Computed values

Q: What does DFT (r2SCAN) give for the (130) orthorhombic GeNV3 surface (space group Cmcm)?
A: The γ_surf is 1.40 J/m².

Q: What does DFT (r2SCAN) give for ThCr2Si2-type Ir2Si2Sm?
A: The lowest antisite pair formation energy is 3.39 eV.